HfN2Zr [R-3m, No. 166]; r²SCAN; WF of the energetically favored termination of the easiest-to-form face at the N-rich end of the chemical potential range 2.33 eV